DFT results

| Crystal | Space group | Theory | ρλ figure of merit along the worst transport axis [×10⁻¹⁶ Ω m²] |
|---|---|---|---|
| Mg1 Pd1 Pt6 | P4/mmm | r²SCAN | 8.45 |
| Al3 Ir1 Y10 | P6$_3$/mmc | r²SCAN | 67.0 |
| C3 Mo2 Sm2 | C2/m | r²SCAN | 30.4 |
| La3IrIn3Ge2 | P-62m | r²SCAN | 61.2 |